Calculated properties

At the DFT (PBEsol) level, the band of the skeletal bend at C bonded to three C and Pt (mixed with the rock of CH2 bonded to C and Ir; the 3rd highest in wavenumber of 3 such; one mode per cell) at the reacting site after the step Pt(MeCp)Me3 → C9H15Pt* + H* (Pt(MeCp)Me3 dissociates at a C-H bond of the ring's methyl) on adsorbate-free Ir(111) (computational cell 1.0 nm² in area) (remark: not checked against measurements; the product may have lower forms) shows an integrated IR absorption intensity per cell, polarised along the surface normal of 0.0 km/mol.

At the r2SCAN+rVV10 level, the band of the symmetric Sn-H stretch of SnH3 bonded to Si (one mode per cell) at the reacting site after the step SnH4(g) → SnH3* + H* (at an adatom and the nearest rest atom (bare Si and bare Si)) on clean Si(111)-2×2 with adatoms (1.5 nm² cell) (remark: not checked against measurements; the product may have lower forms) shows an integrated IR absorption intensity per cell, polarised along the surface normal of 41 km/mol.